Simulation summary

formula  symmetry  case  functional  bond distance r_Mo–Si (bond with the largest elongation, shear strain 0%) [Å]  bond distance r_Mo–Si (bond with the largest elongation, shear strain 1.4%) [Å]  bond distance r_Mo–Si (bond with the largest elongation, shear strain 3.5%) [Å]  bond distance r_Mo–Si (bond with the largest elongation, shear strain 7%) [Å]  bond distance r_Mo–Si (bond with the largest elongation, shear strain 10.5%) [Å]  bond distance r_Mo–Si (bond with the largest elongation, shear strain 14%) [Å]
MoSi2  I4/mmm  C11b structure, in shear on (013) along [100], other stresses relaxed  DFT (r2SCAN)  2.605  2.621  2.648  2.698  2.754  2.820